Computed values

crystal & space group & theory & computed largest energy gap near the Fermi level [eV] & computed gap between the highest occupied and lowest unoccupied levels [eV] \\
\hline
Ga$_4$In$_4$As$_7$Sb & Pm & HSE & 0.217 & 0.217 \\